Calculated properties

r2SCAN predicts that Ag₂HgSiSe₄ (I4̄2m) has a volume of 25.9 Å³/atom.
SevenNet-0 (machine-learned potential) gives MgCd₂SeTe₂ (Immm) a volume of 26.6 Å³/atom.